{"formula": "monoclinic NaCr2Cl6", "sg": "C2/m, monoclinic", "xc": "r2SCAN+SOC", "orbital magnetic moment of chromium with spins along the b axis [Bohr magnetons]": -0.023, "orbital moment of Cr with magnetisation in the [−0.80 0 1] direction [Bohr magnetons]": -0.022}
{"formula": "orthorhombic LaMg2GeN", "sg": "Cmcm, orthorhombic", "xc": "r2SCAN", "V_zz(N) [×10²¹ V/m²]": -1.10, "asymmetry parameter η of the N EFG tensor": 0.46, "magnitude of e²qQ/h at the N site [MHz]": 0.545, "highest-frequency N NQR line [MHz]": 0.472}